First-principles data

Ge5C7 (Cm)
functional: PET-MAD-S 1.6 (machine-learned potential)
Debye temperature ΘD from the average sound velocity: 464.1 K